Calculated properties

We ran r2SCAN+rVV10 on hexagonal ordered InTe0.5Se0.5 in P-6m2 and found that its mass per unit volume is 5.58 g/cm3, its E_compound − E_competing phases is 19 meV/atom and its atomization energy per atom is 3.15 eV/atom.
We ran r2SCAN+rVV10 on tetragonal La5PSe4 in I4/mmm and found that its mass per unit volume is 6.18 g/cm3, its E_compound − E_competing phases is 16 meV/atom, its atomization energy per atom is 5.75 eV/atom and its DOS at EF is 0.53 per eV per atom.
We ran r2SCAN+rVV10 on hexagonal InMo3Se3 in P63/m and found that its mass per unit volume is 6.92 g/cm3, its E_compound − E_competing phases is 6 meV/atom and its atomization energy per atom is 4.61 eV/atom.
When fergusonite NbO4Y in C2/c is calculated with r2SCAN meta-GGA, the mass per unit volume is 5.53 g/cm3, the E_compound − E_competing phases is -113 meV/atom and the atomization energy per atom is 7.12 eV/atom. In experiments on it, the density is 5.57 g/cm³ (β-fergusonite, calculated from cell).
We ran r2SCAN+rVV10 on BiAsTe3 in P21/m and found that its mass per unit volume is 6.72 g/cm3, its E_compound − E_competing phases is 54 meV/atom and its atomization energy per atom is 2.68 eV/atom.
We ran r2SCAN meta-GGA on hexagonal InMo3Te3 in P63/m and found that its mass per unit volume is 7.10 g/cm3, its E_compound − E_competing phases is -4 meV/atom and its atomization energy per atom is 4.02 eV/atom.
We ran r2SCAN+rVV10 on LiEr3In4 in Im-3m and found that its mass per unit volume is 8.27 g/cm3, its E_compound − E_competing phases is 27 meV/atom and its DOS at EF is 0.55 per eV per atom.
We ran r2SCAN meta-GGA on tetragonal ordered Ba0.5Ca0.5TiO3 in I4mm and found that its mass per unit volume is 4.92 g/cm3, its E_compound − E_competing phases is 46 meV/atom and its atomization energy per atom is 6.43 eV/atom.
When cubic CPd32 in Pm-3m (non-spin-polarized) is calculated with r2SCAN+rVV10, the mass per unit volume is 11.85 g/cm3, the atomization energy per atom is 4.52 eV/atom and the DOS at EF is 1.801 per eV per atom.
We ran r2SCAN meta-GGA on orthorhombic Co3Ge2Mn in Pmma and found that its mass per unit volume is 8.67 g/cm3, its E_compound − E_competing phases is 182 meV/atom, its atomization energy per atom is 4.23 eV/atom and its DOS at EF is 0.47 per eV per atom.
We ran r2SCAN meta-GGA on cubic C3Y2 in I-43d and found that its mass per unit volume is 5.07 g/cm3, its E_compound − E_competing phases is 70 meV/atom, its atomization energy per atom is 6.61 eV/atom and its DOS at EF is 0.24 per eV per atom. Experiment gives it a density of 5.09 g/cm³ (Pu2C3 type, X-ray density; prepared at 70 kbar, 1300 C, X-ray diffraction).
We ran r2SCAN+U on triclinic F24Ti7V in P-1 and found that its mass per unit volume is 3.16 g/cm3 and its E_compound − E_competing phases is 0 meV/atom.